{"formula": "GaAlNP", "sg": "P3m1", "case": "(11-20) surface, 3.5 Å film", "xc": "PBEsol", "average nearest-neighbor distance ⟨dNN⟩ [Å]": 1.982, "geometric slab thickness excluding atomic radii [Å]": 2.747, "smallest interatomic separation [Å]": 1.781}
{"formula": "Ta4AsP3", "sg": "C2", "xc": "PBE", "transverse wave speed cT in a polycrystalline solid [km/s]": 3.217, "θD from elastic constants [K]": 419.5}
{"formula": "orthorhombic VTaO₅ (100)", "sg": "Pmn2₁", "case": "slab thickness = 5.6 Å", "xc": "PBE", "surface energy σ [J/m²]": 0.49}
{"formula": "rhombohedral Zr₄HfN₅", "sg": "R3̄m", "case": "substitutional B impurity at the N site (site 3 of 3), x_B = 20%", "xc": "PBEsol", "a-axis lattice constant [Å]": 3.256, "unit-cell parameter c [Å]": 39.81, "average bond length at the dopant site (6 nearest neighbors) [Å]": 2.334, "relative variation of the volume per atom [%]": 4.020}
{"formula": "InGaPAs", "sg": "P1", "xc": "LAK", "calculated maximum bandgap in the neighbourhood of the Fermi energy [eV]": 0.997, "calculated gap between the highest occupied and lowest unoccupied levels [eV]": 0.997}
{"formula": "Nb2CN", "sg": "Imm2", "case": "neutral N vacancy, 32-atom cell, from the pure elements", "xc": "SevenNet-0 (machine-learned potential)", "defect formation enthalpy ΔHf [eV]": 2.45}
{"formula": "tetragonal Zr₂HfN₃", "sg": "I4/mmm", "xc": "PBEsol", "bulk modulus K [GPa]": 276}
{"formula": "HfTi2ZrO8", "sg": "Amm2", "xc": "PBEsol", "remark": "doubtful: the cell and its end members may not have kept one structure", "Hf₃ZrO₈–Ti₃ZrO₈ mixing energy (Amm2 endmembers as reference) [meV/atom]": 44.19}